Q: What does PET-OMAD-S (machine-learned potential) give for Pt2CuAl5 (Pm, monoclinic) (+3% biaxial strain in the (010) plane, other dimensions held) (remark: doubtful: it relaxed to a cell whose proportions differ from the given one's by over 8%)?
A: The E_strain is 22.01 meV atom⁻¹ and the average of the two in-plane principal stresses (tension taken as positive) is 7.481 GPa.

Q: What does PBEsol give for Fe3Co2Mn (P-3m1) (+0.5% biaxial strain in the (0001) plane)?
A: The net magnetization is 2.08 μB per atom.